Formula & System & Method & Remark & Result \\
\hline
the reaction CH2CH(O)CCH* + O* → CHCCH(CH)O* + OH* on Ir(100) & - & harmonic transition-state theory on optB88-vdW//rev-vdW-DF2 & the same calculation in rev-vdW-DF2 missed its lab check on barriers & log10 of the site-normalized forward rate constant in s⁻¹ at unit coverages, 200 °C 2.8; log10 of the site-normalized forward rate constant in s⁻¹ at unit coverages, 300 °C 4.6; log10 of the site-normalized forward rate constant in s⁻¹ at unit coverages, 400 °C 5.9; log10 k_b (s⁻¹ per site, unit coverages) at 300 °C 3.0 \\
CF_ads → C_ads + F_ads on Ru(0001) (O precoverage = 3.9 nm⁻²) & slab area 1.02 × 10⁻¹⁴ cm² per cell & harmonic transition-state theory on optB88-vdW//rev-vdW-DF2 & the same calculation in rev-vdW-DF2 missed its lab check on clean surfaces' barriers & log10 of the forward rate constant in s⁻¹ at 200 °C 1.2; log10 of the forward rate constant in s⁻¹ at 300 °C 3.3; log10 of the forward rate constant in s⁻¹ at 400 °C 4.7; log10 k_b (s⁻¹ per site, unit coverages) at 300 °C 1.6 \\
CHCHCHCHCCHCH* → CHCHCCHCCHCH* + H* step on a η2-CuAl(001) slab with Al/Cu termination, Miller indices referred to axes b < c < a & - & harmonic transition-state theory on RPBE//rev-vdW-DF2 & - & log10 of the forward rate constant in s⁻¹ at 200 °C 4.2; log10 of the forward rate constant in s⁻¹ at 300 °C 5.8; log10 of the forward rate constant in s⁻¹ at 400 °C 7.0; log10 k_b (s⁻¹ per site, unit coverages) at 300 °C 3.6 \\
the reaction Al(CH3)Cl2* → Al(CH3)Cl* + Cl* on Al/Ru-terminated RuAl(110) & - & harmonic transition-state theory on optB88-vdW//rev-vdW-DF2 & the same calculation in rev-vdW-DF2 missed its lab check on barriers & log10 of the forward rate constant in s⁻¹ at 200 °C 11.1; log10 of the forward rate constant in s⁻¹ at 300 °C 11.4; log10 of the forward rate constant in s⁻¹ at 400 °C 11.6; log10 k_b (s⁻¹ per site, unit coverages) at 300 °C 11.3; log10 of the probability of reaction per surface impingement from the gas at 300 °C 0.0 \\
surface AlH(CH3)2 splitting into AlH(CH3) and CH3, all adsorbed, on Al/Sc-terminated Al3Sc(111) precovered with 4.3 N(CH3)2 per nm² & slab area 1.16 × 10⁻¹⁴ cm² per cell & harmonic transition-state theory on r2SCAN+rVV10//rev-vdW-DF2 & the same calculation in rev-vdW-DF2 missed its lab check on clean surfaces' barriers; the barrier may be far too high, as the path may not begin at the reactant's lowest pose; the surface itself rearranges & log10 of the forward rate constant in s⁻¹ at 200 °C -2.1; log10 of the forward rate constant in s⁻¹ at 300 °C 0.4; log10 of the forward rate constant in s⁻¹ at 400 °C 2.2; log₁₀ of the reaction probability per gas-surface collision at 300 °C, without blocking by the layer -4.6 \\
reaction ZrHF3* → ZrF3* + H* on Al-terminated D023-ZrAl3(110) & - & harmonic transition-state theory on RPBE//rev-vdW-DF2 & - & log10 of the forward rate constant in s⁻¹ at 200 °C 7.9; log10 of the forward rate constant in s⁻¹ at 300 °C 9.0; log10 of the forward rate constant in s⁻¹ at 400 °C 9.7; log10 k_b (s⁻¹ per site, unit coverages) at 300 °C 11.1 \\
MoF5(ads) → MoF4(ads) + F(ads) on tetragonal MoSi2(110) (Mo/Si termination) & - & harmonic transition-state theory on r2SCAN+rVV10//rev-vdW-DF2 & the same calculation in rev-vdW-DF2 missed its lab check on barriers; it probably has a faster way to split & log10 of the forward rate constant in s⁻¹ at 200 °C 9.3; log10 of the forward rate constant in s⁻¹ at 300 °C 10.0; log10 of the forward rate constant in s⁻¹ at 400 °C 10.5; log10 k_b (s⁻¹ per site, unit coverages) at 300 °C 4.0; log10 of the probability of reaction per surface impingement from the gas at 300 °C 0.0 \\
the reaction Mo(NH2)I4* → Mo(HI)(NH)I3* on Mo/N-terminated β-Mo2N(001) & - & harmonic transition-state theory on optB88-vdW//rev-vdW-DF2 & the same calculation in rev-vdW-DF2 missed its lab check on barriers; close to its periodic image, so may depend on the cell's size; only an estimate, as no saddle converged & log10 of the forward rate constant in s⁻¹ at 200 °C -2.8; log10 of the forward rate constant in s⁻¹ at 300 °C 0.3; log10 of the forward rate constant in s⁻¹ at 400 °C 2.5 \\
NiSi(010) surface step SiClI(ad) → SiCl(ad) + I(ad) (Ni/Si-terminated, cell edges b < a < c) & - & harmonic transition-state theory on optB88-vdW//rev-vdW-DF2 & the same calculation in rev-vdW-DF2 missed its lab check on barriers & log10 of the forward rate constant in s⁻¹ at 200 °C 10.4; log10 of the forward rate constant in s⁻¹ at 300 °C 10.8; log10 of the forward rate constant in s⁻¹ at 400 °C 11.2; log10 k_b (s⁻¹ per site, unit coverages) at 300 °C 7.9 \\
CHNH2(a) → CHNH(a) + H(a) on the Al-terminated (10-11) face of Ni2Al3 & - & harmonic transition-state theory on optB88-vdW//rev-vdW-DF2 & the same calculation in rev-vdW-DF2 missed its lab check on barriers & log10 of the forward rate constant in s⁻¹ at 200 °C 4.0; log10 of the forward rate constant in s⁻¹ at 300 °C 5.6; log10 of the forward rate constant in s⁻¹ at 400 °C 6.8; log10 k_b (s⁻¹ per site, unit coverages) at 300 °C -3.7 \\
reaction Ti(C6H6)* → Ti(cyclo[CCHCHCHCHCH])* + H* on Si/Ti-terminated Ti5Si3(0001) & - & harmonic transition-state theory on optB88-vdW//rev-vdW-DF2 & the same calculation in rev-vdW-DF2 missed its lab check on barriers; the program warned about an electronic state & log10 of the forward rate constant in s⁻¹ at 200 °C 5.7; log10 of the forward rate constant in s⁻¹ at 300 °C 7.1; log10 of the forward rate constant in s⁻¹ at 400 °C 8.0; log10 k_b (s⁻¹ per site, unit coverages) at 300 °C 0.8 \\
reaction Ni(CH2CHCH2)(Cp)* → Ni(Cp)* + CH2CHCH2* on Ni-terminated δ-Ni2Si(100) (axes b < a < c) precovered with 2.9 N(CH3)2 per nm² & slab area 1.05 × 10⁻¹⁴ cm² per cell & harmonic transition-state theory on r2SCAN+rVV10//rev-vdW-DF2 & the same calculation in rev-vdW-DF2 missed its lab check on clean surfaces' barriers; the layer rearranges into a higher form than its reference, and a lower one may exist; an adsorbate's ring lies on the surface, and has nearly left its metal; the surface itself rearranges; may be too fast, as any rise to the separated fragments isn't counted & log10 of the forward rate constant in s⁻¹ at 200 °C 5.0; log10 of the forward rate constant in s⁻¹ at 300 °C 6.5; log10 of the forward rate constant in s⁻¹ at 400 °C 7.6 \\
reaction of adsorbed Cp with adsorbed atomic O to form adsorbed cyclo[CCHCHCHCH] and adsorbed OH on Rh(100) & - & harmonic transition-state theory on rev-vdW-DF2 & this method missed its lab check on barriers & log10 of the site-normalized forward rate constant in s⁻¹ at unit coverages, 200 °C -0.3; log10 of the site-normalized forward rate constant in s⁻¹ at unit coverages, 300 °C 1.9; log10 of the site-normalized forward rate constant in s⁻¹ at unit coverages, 400 °C 3.4; log10 k_b (s⁻¹ per site, unit coverages) at 300 °C 9.1 \\
AlCl3(a) → AlCl2(a) + Cl(a) on the Al-terminated (100) face of NiAl & - & harmonic transition-state theory on optB88-vdW//rev-vdW-DF2 & the same calculation in rev-vdW-DF2 missed its lab check on barriers & log10 of the forward rate constant in s⁻¹ at 200 °C 10.3; log10 of the forward rate constant in s⁻¹ at 300 °C 10.8; log10 of the forward rate constant in s⁻¹ at 400 °C 11.2; log10 k_b (s⁻¹ per site, unit coverages) at 300 °C 10.6; log10 of the probability of reaction per surface impingement from the gas at 300 °C 0.0 \\
cyclo[CH(CH3)CH2CH2CH2CH2]* splitting into cyclo[C(CH3)CH2CH2CH2CH2]* and H* on Si-terminated HfSi(210) (lattice axes b < c < a) & - & harmonic transition-state theory on optB88-vdW//rev-vdW-DF2 & the same calculation in rev-vdW-DF2 missed its lab check on barriers & log10 of the forward rate constant in s⁻¹ at 200 °C 1.5; log10 of the forward rate constant in s⁻¹ at 300 °C 3.4; log10 of the forward rate constant in s⁻¹ at 400 °C 4.7; log10 k_b (s⁻¹ per site, unit coverages) at 300 °C 8.7; log10 of the probability of reaction per surface impingement from the gas at 300 °C -7.0 \\
reaction Hf(HN(CH3)2)(N(CH3)2)CpN* → Hf(N(CH3)2)CpN* + HN(CH3)2* on Hf/N-terminated HfN(100) & - & harmonic transition-state theory on optB88-vdW//rev-vdW-DF2 & the same calculation in rev-vdW-DF2 missed its lab check on barriers; the barrier may be far too high, as the path may not begin at the reactant's lowest pose; no saddle, as the path falls straight to the products & log10 of the forward rate constant in s⁻¹ at 200 °C 3.4; log10 of the forward rate constant in s⁻¹ at 300 °C 5.2; log10 of the forward rate constant in s⁻¹ at 400 °C 6.4; log10 k_b (s⁻¹ per site, unit coverages) at 300 °C 1.8 \\
formation of Al(CH3)2* and CH3* from Al(CH3)3* on the Al-terminated (110) face of Al3Ti precoated with aluminum at 17.1 at./nm² & slab area 1.4 × 10⁻¹⁴ cm² per cell & harmonic transition-state theory on r2SCAN+rVV10//rev-vdW-DF2 & the same calculation in rev-vdW-DF2 missed its lab check on clean surfaces' barriers; the surface itself rearranges & log10 of the forward rate constant in s⁻¹ at 200 °C 10.2; log10 of the forward rate constant in s⁻¹ at 300 °C 10.8; log10 of the forward rate constant in s⁻¹ at 400 °C 11.1; log10 k_b (s⁻¹ per site, unit coverages) at 300 °C 8.1; log10 of the probability of reaction per surface impingement from the gas at 300 °C -1.2 \\
CH2NH2(a) → CH2NH(a) + H(a) on the Si-terminated (110) face of Mo5Si3 & - & harmonic transition-state theory on r2SCAN+rVV10//rev-vdW-DF2 & the same calculation in rev-vdW-DF2 missed its lab check on barriers & log10 of the forward rate constant in s⁻¹ at 200 °C 2.8; log10 of the forward rate constant in s⁻¹ at 300 °C 4.5; log10 of the forward rate constant in s⁻¹ at 400 °C 5.6; log10 k_b (s⁻¹ per site, unit coverages) at 300 °C -2.3 \\
bromine loss from adsorbed SiBr2I (SiBr2I* → SiBrI* + Br*) on the Si/Ti-terminated C54-TiSi2(131) slab with bulk axes a < b < c & - & harmonic transition-state theory on optB88-vdW//rev-vdW-DF2 & the same calculation in rev-vdW-DF2 missed its lab check on barriers & log10 of the forward rate constant in s⁻¹ at 200 °C 11.2; log10 of the forward rate constant in s⁻¹ at 300 °C 11.4; log10 of the forward rate constant in s⁻¹ at 400 °C 11.6 \\
dissociation of adsorbed HCl into adsorbed Cl and H on the Si-terminated CoSi2(111) surface precovered with 5.4 N per nm² & slab area 1.12 × 10⁻¹⁴ cm² per cell & harmonic transition-state theory on rev-vdW-DF2 & this method missed its lab check on clean surfaces' barriers; the surface itself rearranges; the layer rearranges into a lower form than its reference; an adsorbed state may be short-lived; only a state on top of the layer, and a chemisorbed one may have been missed; counts from the reactant's rearranged layer; may include a further rebuilding of the surface; the layer is metastable & log10 of the forward rate constant in s⁻¹ at 200 °C 11.1; log10 of the forward rate constant in s⁻¹ at 300 °C 11.2; log10 of the forward rate constant in s⁻¹ at 400 °C 11.4 \\
breakup of surface-bound SiH(CH3)3 into adsorbed SiH(CH3)2 and CH3 fragments on the (110) face of molybdenum already carrying 4.5 N(CH3)2 per square nanometer & slab area 1.12 × 10⁻¹⁴ cm² per cell & harmonic transition-state theory on optB88-vdW//rev-vdW-DF2 & the same calculation in rev-vdW-DF2 missed its lab check on clean surfaces' barriers; the layer rearranges into a higher form than its reference, and a lower one may exist; the barrier may be too low, as DFT didn't follow the whole path; may be too fast, as any rise to the separated fragments isn't counted & log10 of the forward rate constant in s⁻¹ at 200 °C -8.5; log10 of the forward rate constant in s⁻¹ at 300 °C -4.9; log10 of the forward rate constant in s⁻¹ at 400 °C -2.4; log₁₀ of the reaction probability per gas-surface collision at 300 °C, without blocking by the layer -16.7 \\
adsorbed CH3O → adsorbed HCHO + adsorbed H on θ-CuAl2(101) with Al/Cu termination & - & harmonic transition-state theory on RPBE//rev-vdW-DF2 & - & log10 of the forward rate constant in s⁻¹ at 200 °C -4.9; log10 of the forward rate constant in s⁻¹ at 300 °C -1.9; log10 of the forward rate constant in s⁻¹ at 400 °C 0.2; log10 k_b (s⁻¹ per site, unit coverages) at 300 °C 5.1 \\
CHCCC* → CCCC* + H* on the Sc/Si-terminated ScSi(010) surface (lattice constants c < a < b) & - & harmonic transition-state theory on rev-vdW-DF2 & this method missed its lab check on barriers & log10 of the forward rate constant in s⁻¹ at 200 °C 1.6; log10 of the forward rate constant in s⁻¹ at 300 °C 3.6; log10 of the forward rate constant in s⁻¹ at 400 °C 5.0; log10 k_b (s⁻¹ per site, unit coverages) at 300 °C 3.4 \\
Si3H8* → SiH3SiH2* + SiH3* on I-precovered, Si-terminated NbSi2(10-12) (5.2 I/nm²) & slab area 1.53 × 10⁻¹⁴ cm² per cell & harmonic transition-state theory on r2SCAN+rVV10//rev-vdW-DF2 & the same calculation in rev-vdW-DF2 missed its lab check on clean surfaces' barriers; an adsorbed state may be short-lived; DFT didn't follow the whole path & log10 of the forward rate constant in s⁻¹ at 200 °C 1.7; log10 of the forward rate constant in s⁻¹ at 300 °C 3.4; log10 of the forward rate constant in s⁻¹ at 400 °C 4.6 \\
formation of CH3* and SiH3* from SiH3CH3* on the Si-terminated (111) face of NiSi2 precoated with silicon at 15.6 at./nm² & slab area 1.15 × 10⁻¹⁴ cm² per cell & harmonic transition-state theory on r2SCAN+rVV10//rev-vdW-DF2 & the same calculation in rev-vdW-DF2 missed its lab check on clean surfaces' barriers & log10 of the forward rate constant in s⁻¹ at 200 °C -8.0; log10 of the forward rate constant in s⁻¹ at 300 °C -4.6; log10 of the forward rate constant in s⁻¹ at 400 °C -2.3; log10 of the probability of reaction per surface impingement from the gas at 300 °C -17.3 \\
the reaction Ta(NH3)Cp2* → TaCp2* + NH3* on N-terminated ε-TaN(10-11) & - & harmonic transition-state theory on r2SCAN+rVV10//rev-vdW-DF2 & the same calculation in rev-vdW-DF2 missed its lab check on barriers & log10 of the forward rate constant in s⁻¹ at 200 °C 5.4; log10 of the forward rate constant in s⁻¹ at 300 °C 7.0; log10 of the forward rate constant in s⁻¹ at 400 °C 8.1; log10 k_b (s⁻¹ per site, unit coverages) at 300 °C -2.6 \\
Si3H8* dissociation to SiH3SiHSiH3* + H* on the (110) face of Si-terminated Mo3Si carrying 3.0 CO per nm² & slab area 1.35 × 10⁻¹⁴ cm² per cell & harmonic transition-state theory on RPBE//rev-vdW-DF2 & it may split as it lands & log10 of the forward rate constant in s⁻¹ at 200 °C 7.9; log10 of the forward rate constant in s⁻¹ at 300 °C 8.8; log10 of the forward rate constant in s⁻¹ at 400 °C 9.5 \\